Simulation summary

Within r2SCAN on HSE06 geometries, Si-site Zr adjacent to the Si vacancy in quartz (silicon dioxide) (space group P3$_2$21) (-1 charge state, S = 1/2, symmetry close to C1) is found to have a summed spin population Σρ(O) of 1.00 electrons, a summed spin population Σρ(Si) of 0.01 electrons and a summed spin population Σρ(Zr) of -0.01 electrons.